Computed values

Interstitial Br in CoSi [P213] (under 1 bar of Br2, if no compound forms) was studied in r2SCAN (remark: not checked against measurements; the small cell strains the interstitial, raising its energy), where its log10 of the equilibrium concentration of dissolved Br in atoms per host atom at 100 °C equals -155.5, its log10 of the equilibrium concentration of dissolved Br in atoms per host atom at 400 °C equals -88.3 and its log10 of the equilibrium concentration of dissolved Br in atoms per host atom at 800 °C equals -57.2.
Within RPBE on rescaled r2SCAN geometries, Br trapped at a vacancy in Ta [Im-3m] (vacancies in equilibrium, under 1 bar each of HBr and H2, if no compound forms) (remark: not checked against measurements) is found to have a log10 of the equilibrium concentration of dissolved Br in atoms per host atom at 100 °C of -42.4, a log10 of the equilibrium concentration of dissolved Br in atoms per host atom at 400 °C of -25.0 and a log10 of the equilibrium concentration of dissolved Br in atoms per host atom at 800 °C of -16.8.